First-principles data

crystal & symmetry & system & method & remark & result \\
\hline
amorphous In-Ga-Zn oxide (In:Ga:Zn = 5:1:3) & - & O atom (bonded to 2 In, 1 Ga and 1 Zn; 2.82 Å from the defect) at an O vacancy holding two H (charge +2; as one H on metal and a hydroxyl; the missing O was bonded to 2 In and 1 Zn; nearest metals In at 2.0 Å, In at 2.1 Å, Zn at 2.3 Å, In at 3.2 Å and Zn at 3.3 Å) & HSE06 on r2SCAN geometries & such values missed their lab check; a learned potential made the glass & NQCC C_Q for ¹⁷O 3.05 MHz \\
Ge–Ge bond rupture on NH2O⁻ attack in aqueous medium (germanium represented by the cluster Ge(GeH3)(OH)2–GeH3) & - & with 3 extra explicit water molecules and 1 M etchant, via an associative route & PBE0-D3(BJ)/SMD//B3LYP-D4 & this method missed its lab check & Gibbs energy change ΔG for forming the prereaction complex from the separated reactants at 25 °C -7.4 kJ/mol; free energy of intermediate 1 (adduct) at 25 °C with respect to the separated reactants 13.2 kJ/mol; ΔG‡ of TS2 (Ge–Ge scission, 25 °C) measured from the separated reactants 58.0 kJ/mol; free energy of intermediate 2, with the bond cleaved and a new group on the centre, relative to the isolated reactants at 25 °C 45.4 kJ/mol; G(TS3, H transfer) − G(isolated reactants) at 25 °C 69.3 kJ/mol; ΔG(separated reactants → product complex) at 25 °C 11.5 kJ/mol \\
intermetallic V7Al45 & C2/m & - & rev-vdW-DF2 & - & ΔHf(298 K), harmonic approximation -0.155 eV per atom \\
glassy InGaZnO4 & - & In atom (bonded to 5 O; 3.63 Å from the defect) at interstitial H (charge -1; as H on metal; nearest metals Ga at 1.6 Å, In at 2.5 Å, In at 2.8 Å, In at 3.1 Å and Ga at 3.2 Å) & HSE06 on r2SCAN geometries & such values missed their lab check, which had only other elements; a learned potential made the glass; usually not the lowest form at this charge & QCC C_Q for In-115 -106 MHz \\